Calculated properties

clean GaN(11-20), neutral As atom on N's site, 1.14 nm² cell by r2SCAN+rVV10 => Bader charge of the As atom (in the top atomic layer) -0.69 e, Bader charge of the As atom (in the second atomic layer) -0.96 e, Bader charge of the As atom (in the third atomic layer) -1.05 e, Bader charge of the As atom (in the fourth atomic layer) -1.01 e, Bader charge of the As atom (in the fifth atomic layer) -1.02 e